At the r2SCAN molecular dynamics level, the recoil ejection of SiH2 from the surface of Si(111), with one H on each top Si atom, then modified (added H: 3.5 per nm²) (SiH₂ group with 2 Si–Si bonds to the solid and its Si at 0.94 Å below the outermost atom, launched as a whole with 6.554 eV along the outward normal, 1.15 nm² surface cell, T = 0 K, single trajectory) shows a force pulling the SiH2 back (at 8.37 fs) of 2.66 eV/Å, a force pulling the SiH2 back (at 17.48 fs) of 3.41 eV/Å, a force pulling the SiH2 back (at 28.77 fs) of 3.22 eV/Å, a force pulling the SiH2 back (at 43.73 fs) of 1.90 eV/Å, a force pulling the SiH2 back (at 65.55 fs) of 0.4 eV/Å and a force pulling the SiH2 back (at 94.15 fs) of 0.2 eV/Å.